Task: estimate the PBEsol result for zinc-blende BeSe (+1.2% biaxial strain in the (111) plane).
Answer: energy relative to the unstrained cell 2.177 meV/atom and mean in-plane stress, positive in tension 2.191 GPa

Q: What does HSE06 give for Al3BNP3 (Cm)?
A: The calculated band gap is 0.91 eV.

Task: estimate the PBEsol result for CrGaV2O8 (C2/m) (remark: without LO-TO splitting).
Answer: highest zone-center phonon 920 cm-1

Q: What does PBEsol give for YGaCO (R-3m) (-4.5% uniaxial strain along [1-100], other dimensions held)?
A: The energy relative to the unstrained cell is 28.52 meV/atom and the uniaxial stress, positive in tension is -15.64 GPa.

Task: estimate the HSE06 result for Ta2TiSi3C6 (P3m1) (remark: without LO-TO splitting).
Answer: highest zone-center phonon 799 cm-1

Q: What does r2SCAN give for graphitic ZnO?
A: The highest zone-centre vibration of the computed cell is 540.1 cm⁻¹.

Q: What does WC give for Hg3Te2I2 (I2_13)?
A: The calculated band gap is 1.64 eV.
When Hg3Te2I2 (C2/c) is measured, the band gap is 1.93 eV (direct).

Task: estimate the r2SCAN result for CsPtO6I (P312).
Answer: density 5.711 g/cm³, mean distance to the nearest neighbour 2.050 Å, lattice constant a 5.193 Å, lattice constant c 6.858 Å and mean distance from the Cs site to its 6 nearest neighbours 3.040 Å

Task: estimate the PBE0 result for β-Ga2O3 (-2% uniaxial strain along [010]).
Answer: calculated smallest direct gap 5.007 eV
In the lab, unstrained Ga2O3 (β, C2/m) shows a smallest direct gap of 4.9 eV (ARPES).

Q: What does HSEsol give for W6GeSi2 (P-62m)?
A: The volume is 14.5 Å³/atom.

Q: What does PBEsol give for ErScO2 (R-3m)?
A: The volume is 16.2 Å³/atom.

Q: What does TM give for Ni6SnPb (Cmmm)?
A: The volume is 12.8 Å³/atom.

Task: estimate the r2SCAN result for InAl2P2Bi (Cm).
Answer: bulk modulus 66 GPa

Q: What does r2SCAN give for ordered BeSn0.5Ge0.5As2 (I-4) (+1% biaxial strain in the (001) plane) (remark: without LO-TO splitting)?
A: The highest zone-center phonon is 530 cm-1.

Task: estimate the CAM-B3LYP result for BaSr2NiSi2O8 (P-3m1) (remark: without LO-TO splitting).
Answer: highest zone-center phonon 1029 cm-1

Q: What does r2SCAN give for V2O5 (P-1) (at 6 GPa) (remark: doubtful: two programs disagree under PBEsol)?
A: The lattice constant a is 3.990 Å.

Task: estimate the DD-r²SCANH result for In2SeCl4 (I4/mmm).
Answer: calculated band gap 3.41 eV

Task: estimate the PBEsol result for LaAu2AgZn2 (P-3m1) (on the lattice of SrAu2AgZn2).
Answer: resistivity from phonons at 300 K (in the basal plane) 28.00 μΩ cm, resistivity from phonons at 300 K (along c) 77.64 μΩ cm, electron-phonon coupling constant λ 0.997 and electrons' mean free path at 300 K 4.107 nm

Task: estimate the PBEsol result for Fe3PtMn2 (Cmmm) (remark: doubtful).
Answer: density of states within about 0.2 eV of the Fermi level 1.169 states/eV per atom, spin polarisation near the Fermi level -10.81 %, shear modulus (Hill average) 142.8 GPa, Young's modulus (Hill average) 338.4 GPa, largest spin moment on one atom 1.989 μB and Poisson's ratio (Hill average) 0.185

Task: estimate the r2SCAN result for ordered Cd0.2Mg0.8S0.8Se0.2 (I-4m2).
Answer: static dielectric constant 6.8

Task: estimate the PBEsol result for Zr5In (P-62m).
Answer: lattice constant a 5.456 Å, lattice constant c 5.147 Å, density 7.146 g/cm³ and mean distance to the nearest neighbour 3.106 Å

Q: What does PET-OMAD-S (machine-learned potential) give for TaNbCu2Si4 (P4mm)?
A: The elastic constant C44 is 110.4 GPa, the Poisson's ratio (Hill average) is 0.262, the longitudinal speed of sound in a polycrystal is 6.067 km/s, the transverse speed of sound in a polycrystal is 3.446 km/s and the elastic Debye temperature is 475.7 K.

Q: What does r²SCAN+rVV10 give for ordered Ga0.75Al0.25P0.5Sb0.5 (Pmm2) (remark: doubtful)?
A: The electron effective mass is 0.17 m_e.

Task: estimate the PBEsol result for ordered Hg0.75Zn0.25Se (I-42m).
Answer: elastic constant C44 25.15 GPa, Poisson's ratio (Hill average) 0.358, longitudinal speed of sound in a polycrystal 3.202 km/s, transverse speed of sound in a polycrystal 1.507 km/s and elastic Debye temperature 168.2 K